First-principles data

Within rev-vdW-DF2//r2SCAN+rVV10, the etch step *Al + *OH + HCl(g) + H2O(g) → *Al-Cl + H2O(g) + H2O(g) (HCl turning OH into H2O, with H2O as the proton's relay) on hydroxylated α-Al2O3(1-102), with 4.1 terminal OH and 4.1 bridging OH per nm² (1.22 nm² cell) (remark: not checked against measurements; a better way to the gas may need less; no saddle was found; the barrier from the intact adsorbed state is unknown; the path is probably at a poor site) is found to have a largest forward energy span between any two states of the reaction profile, including desorption of 2.04 eV. Co on Si's site in zinc-blende GeSi [F-43m] was studied in HSE (remark: unreliable, as a larger cell changes the relaxation energy greatly; this method missed its lab check on levels), where its E_rel (e⁻ capture at q = 0) equals 0.13 eV. Within rev-vdW-DF2, SiH3N(CH3)2 adsorbed on the Cl-precovered (8.1 nm⁻²), Si-terminated (112) surface of tetragonal MoSi2 (1.24 nm² cell) (remark: this method missed its lab check on clean surfaces; the surface itself rearranges; the layer has a lower arrangement that the search missed; may include a further rebuilding of the surface) is found to have an Ead (negative = bound) of -0.52 eV. The vacancy–Hf complex (Vac(Ga)–Hf(Ga)) in β-Ga2O3 (on the Ga site with 4 O neighbours at a mean 1.84 Å and the Ga site with 4 O neighbours at a mean 1.84 Å, net spin 1 μB at charge -1 and 0 μB at charge -2, in a metastable form at charge -1) was studied in r²SCAN (remark: it has rearranged away from the named sites; one charge is never the lowest (negative U)), where its mass-weighted atomic displacement between the relaxed -1 and -2 charge states equals 2.35 amu^½ Å and its largest shift in atomic position between the relaxed -1 and -2 charge states equals 0.12 Å. a shorted capacitor of polar (Pca21) ZrO2 (001) between Mo(110) electrodes (8 cation planes thick, bcc Mo strained to fit the film, abrupt single-domain model, polarization counted from cubic fluorite, with 1/2 H added for each outermost cation at its top interface, polarized away from the top interface) was studied in PBEsol with a finer k-mesh on r2SCAN+rVV10 geometries (remark: not checked against measurements; includes any change in the interface's reconstruction), where its interface hydrogenation energy with respect to the stoichiometric interface and H2 at 0 K, with no corrections applied equals -0.49 eV per H added. A Si atom (bonded to H and 3 Cl) of intact adsorbed SiHCl3 on clean Rh(111) (coverage 1.01 per nm²) was studied in r2SCAN+rVV10 (remark: at best metastable, as a reacted form is lower), where its silicon–hydrogen bond length equals 1.47 Å, its silicon–chlorine bond length equals 2.04 Å and its height h above the top non-H atom of the adsorbate-free slab equals 3.5 Å. Within r2SCAN+rVV10, the etch step (*O)3SiF + HF(g) + HF(g) → (*O)2SiF2 + *OH + HF(g) (HF breaking the Si-O back bond, with a second HF as the proton's relay) on α-cristobalite SiO2(101) with 4.9 NH2 per nm² (1.63 nm² cell) (remark: not checked against measurements; the surface is metastable, as it has a lower form) is found to have a total adsorption energy of the two co-adsorbed reactants (negative for exothermic adsorption) of -1.40 eV, an E_rxn (non-interacting products minus non-interacting reactants) of 0.16 eV, an overall reaction energy at the best site identified (reactants and products both separated) of -0.51 eV and a ΔE (separated reactants → adsorbed products) of -0.45 eV. Within LAK on r2SCAN geometries, an In atom (neighbours O at 2.01, 2.07, 2.10 and 2.11 Å; nearest metal Zn at 3.02 Å; 4.81 Å from the defect) at an O vacancy holding one H (charge 0; as H on metal; the missing O was bonded to 2 In and 2 Zn; nearest metals Zn at 1.8 Å, Zn at 2.0 Å, Ga at 3.3 Å, In at 3.3 Å and In at 3.4 Å) in InGaZnO4 in a low-density amorphous state at 5.24 g/cm³ (remark: a learned potential made the glass; it may ionize in a larger cell; this form is never the stable one in HSE06) is found to have a s-projected atomic spin population (PAW sphere) of 0.002 electrons, a p-projected spin density integrated over the atomic PAW sphere of 0.000 electrons and a local d spin magnetization in the PAW sphere of 0.000 electrons. Within B3LYP-D4/C-PCM with no outer waters, [Ru(C3H2O4)3]3− in water (octahedral, doublet, ligand bound by 6 carboxyl O; ligand, in any protonation state: malonate) is found to have a zero-point vibrational energy (ZPVE) of 432.8 kJ mol⁻¹ and a ligancy of Ru of 6. The Ti–Mg complex (Ti(Si)–Mg(Si)) in beta-Si3N4 (net spin 1 μB at charge -1 and 0 μB at charge -2) was studied in DD-r2SCAN (remark: such values missed their lab check), where its structural relaxation energy of the q = -1 state from the atomic positions of the q = -2 state equals 0.89 eV, its Huang–Rhys factor on the q = -1 potential energy surface, starting from the q = -2 structure equals 12, its effective phonon energy ħΩ in charge state -1, along the -1/-2 configuration coordinate equals 68 meV, its structural relaxation energy of the q = -2 state from the atomic positions of the q = -1 state equals 1.01 eV, its Huang–Rhys factor on the q = -2 potential energy surface, starting from the q = -1 structure equals 12 and its effective phonon energy ħΩ in charge state -2, along the -1/-2 configuration coordinate equals 78 meV. Within RPBE on r2SCAN geometries, Ti_Mo in a-Mo2C (mean over sites) (remark: not checked against measurements; a learned potential made the glass) is found to have a formation energy of the substitutional atom, bulk Ti and Mo references of -0.99 eV. Within PBEsol on r2SCAN geometries, an added Ga atom in a-W64B20N16 (relaxed from the largest voids, mean over sites) (remark: the same calculation in r2SCAN missed its lab check; a learned potential made the glass; the glass settled further at some sites; other atoms move most in some hops; single hops understate the barrier to diffusion) is found to have an Em of the easiest single hop of 2.56 eV and a solution energy at the saddle point of the lowest-barrier hop, relative to bulk Ga of 2.94 eV. Substitutional Nb (Nb(Ge)) in diamond-cubic Ge [Fd-3m, #227] (at the measured lattice, charge -1, spin 1, about Td symmetry, nucleus: Ge with 3 Ge at 2.44 Å and 1 Nb at 2.53 Å, 2.53 Å from the atom with the most spin, mean of 4 alike) was studied in DD-PBE0 on HSE06 geometries (remark: the isotropic part lacks core polarization), where its ⁷³Ge Fermi contact hyperfine interaction equals 14.5 MHz and its anisotropic ⁷³Ge hyperfine coupling constant b (A∥ = a + 2b) equals 0.38 MHz. the homogeneous gas reaction in which SnCl2 and In(CH3)3 swap ligands to yield Sn(CH3)Cl and In(CH3)2Cl was studied in ωB97X-D3(BJ), where its 298 K reaction entropy at 1 bar equals -2.4 J/(mol K) and its ΔZPE_rxn equals 2.2 kJ mol⁻¹. Within B3LYP-D4/C-PCM, the first intermediate along the pathway for F⁻-induced breaking of the Si-O bond of SiF3-OSiH3 in water, with SiF3-OSiH3 as a SiO2 cluster model (2 further explicit waters, etchant at 1 mol/L, associative path; at this point: adduct) is found to have a length of the Si–O bond to the leaving group of 1.659 Å. CH3CHI adsorbed on F-precovered Ru(0001) with 11.8 F atoms per nm² (1.02 nm² cell) was studied in RPBE//rev-vdW-DF2 (remark: the same calculation in rev-vdW-DF2 missed its lab check on clean surfaces), where its E_f [CH4(g)/HI(g)/H2(g) reference] equals 3.40 eV and its ΔΔE_ads vs. clean surface (positive = weaker binding) equals 0.07 eV. Within r2SCAN+rVV10//rev-vdW-DF2, *Al(CH3)2Cl2 + *NiCl → *Al(CH3)Cl2 + *Ni(CH3)Cl on Al-terminated Ni2Al3(10-11) (remark: this method puts whole depositions too far uphill) is found to have a ΔrE for separately adsorbed species of -0.46 eV. Within PBEsol on HSE06 geometries, an N vacancy (charge -1; 1.3 Å into the GaN from the interface at the Ga face (0001) of GaN; nearest its centre are O at 0.3 Å, Ga at 2.0 Å and Ga at 2.0 Å) in a stack of SiO2 on the polar faces of GaN (remark: atoms' shifts narrowly missed their lab check; one small model of the interface; atoms move off their sites) is found to have a defect-induced initial-state Ga 2p core-level shift for one atom 3.6 Å from the defect center of -0.94 eV. W-site Pt (Pt(W)) in WN [Pm-3m, #221] was studied in PBEsol on r2SCAN geometries (remark: not checked against measurements), where its dissolution energy of Pt with elemental bulk Pt and W as reference states equals 3.16 eV. Within r2SCAN+rVV10, Al-site Ta (Ta(Al)) in ordered Ga0.5Al0.5Sb [P-4m2, #115] (an ordered alloy) (remark: the spin is unsure) is found to have an unpaired-spin count for q = +1 of 1, an unpaired-spin count for q = 0 of 2, a m_loc(Ta), q = +1, PAW-sphere projection of 0.66 μ_B and a m_loc(Ta), q = 0, PAW-sphere projection of 1.19 μ_B. One impact of a neutral 50 eV Ar atom on bare W(110) (incident at 75° from the normal, on a line that passes 1.79 Å from W at the top and 1.24 Å from W at the top, slab at 0 K, depths below the host's highest atom, negative above it) was studied in r2SCAN molecular dynamics (remark: one trajectory, not a mean), where its instantaneous depth of the bombarding particle 25.9 fs into the trajectory equals -3.27 Å, its instantaneous depth of the bombarding particle 30.1 fs into the trajectory equals -3.11 Å, its instantaneous depth of the bombarding particle 64 fs into the trajectory equals -1.96 Å, its instantaneous depth of the bombarding particle 94 fs into the trajectory equals -2.15 Å, its instantaneous depth of the bombarding particle 127.9 fs into the trajectory equals -3.17 Å and its instantaneous depth of the bombarding particle 161.6 fs into the trajectory equals -4.32 Å. The etch reaction 1/2 La2O3(s) + 3 HCl(g) + 2 pyridine(g) → LaCl3(py)2(g) + 1.5 H2O(g) (py = pyridine) of bulk crystalline La2O3 [P-3m1] was studied in ωB97M-V//r2SCAN+rVV10 (remark: only r2SCAN+rVV10 has a lab check's verdict), where its overall ΔE per removed atom equals -1.90 eV. Within HSE, the Sn–Mg complex (Sn(Hf)–Mg(Hf)) in m-HfO2 (charge -1, spin 1/2, about C1 symmetry, nucleus: Mg with 6 O at 2.01 to 2.25 Å, part of the defect, 2.17 Å from the atom with the most spin) (remark: this charge is never the stable one) is found to have a ²⁵Mg quadrupolar coupling constant CQ of 4.95 MHz, a ηQ of 0.10, a net spin within the atom's Voronoi cell of -0.004 electrons, a s-projected spin magnetization within the atom's PAW sphere of -0.001 electrons and a p-projected spin magnetization within the atom's PAW sphere of -0.001 electrons. the gas-phase protolysis MoF5 + CH3OH → Mo(CH3O)F4 + HF was studied in ωB97M-V//ωB97X-D3(BJ), where its κ_Eck at 100 °C for the highest-lying TS equals 1, its κ_Eck at 200 °C for the highest-lying TS equals 1, its κ_Eck at 300 °C for the highest-lying TS equals 1 and its κ_Eck at 400 °C for the highest-lying TS equals 1. The N–Li complex (N(O)–Li(Mg)) in rock-salt MgO (charge +3, Cs symmetry, local vibrational mode: the highest of 3) was studied in HSE06 at r2SCAN's lattice (remark: its lab check passed, but had no case like this), where its harm. freq. equals 1118 cm⁻¹. Within r2SCAN+rVV10, the band of the bend of OH bonded to Hf and Zr (mixed with the Hf-O stretch of O bonded to Hf and Zr; bend of OH bonded to Zr; the 2nd highest in wavenumber of 3 such; one mode per cell) at the reacting site after the step O-HfCl3* + H2O → O-HfCl2(OH)* + HCl (earlier: HfCl4 binds at O-H and loses Cl as HCl) on (-111) facet of monoclinic ZrO2 hydroxylated to 4.5 bridging OH sites per nm² (1.3 nm² cell) (remark: not checked against measurements; the product may have lower forms) is found to have an infrared band strength per cell for out-of-plane polarisation of 130 km/mol. Within PBE0-D3(BJ)//ωB97X-D3(BJ), the gas-phase protolysis Pt(MeCp)(CH3)Cl2 + HCl → Pt(MeCp)Cl3 + CH4 (remark: the same calculation in ωB97M-V missed its lab check on activation energies) is found to have a 298 K enthalpy of the transition structure for elementary step 1 of 2 on the singlet PES relative to infinitely separated reactants of 149.2 kJ mol⁻¹. Within ωB97M-V//r2SCAN+rVV10, the ligand transfer F* + BCl3 → Cl* + BFCl2, which hands Cl to a top Al atom (originally bonded to 3 N and 3 F) on AlN(0001) with three F for every four top Al atoms (1.33 nm² cell) (remark: r2SCAN+rVV10 missed its lab check on barriers; a higher saddle may lie on the way; the polar slab has an unscreened field) is found to have a forward activation barrier starting from the adsorbed reactant of 0.47 eV, an energy of the transition state relative to the isolated reactants of -1.68 eV and a transition-state energy relative to the adsorbed products of 0.71 eV. The etch step *InF2 + *O + HF(g) + H2O(g) → *InF2-F + *O-H + H2O(g) (HF splitting its H-F bond over InF2 and O, with H2O as the proton's relay) on fluorinated bixbyite In2O3(111) at a bridging F coverage of 3.4 nm⁻² (1.78 nm² cell) was studied in HSE06-D3(BJ)//r2SCAN+rVV10 (remark: not checked against measurements; no saddle was found; the barrier from the intact adsorbed state is unknown), where its largest forward energy span between any two states of the reaction profile, including desorption equals 0.57 eV. an O vacancy with added NH near the interface of GeO2 on Ge(001) (0.4 Å into the amorphous GeO2 from interface 1) was studied in r²SCAN (remark: one site in one model; shallow levels aren't counted), where its equilibrium charge state for any Fermi level position in the Ge gap equals 0.00 e. The Si–Si complex (Si(As)–Si(As)) in zinc-blende GaAs [F-43m, #216] (in its lowest form at each charge) was studied in HSE (remark: the pair may not be bound), where its (1-/2-) double acceptor level above the valence band equals 0.34 eV, its pressure derivative of the (-1/-2) level position above the valence-band maximum equals 6 meV/GPa and its linear pressure coefficient of E_CBM − ε(-1/-2) equals 111 meV/GPa. Within r2SCAN+rVV10//rev-vdW-DF2, the reaction Ru(acac)3* → Ru(acac)2* + acac* on Al/Ru-terminated RuAl(110) (acac: acetylacetonate) (remark: this method puts whole depositions too far uphill; the slab's lower magnetic state isn't used) is found to have a ΔrE for separately adsorbed species of -1.20 eV.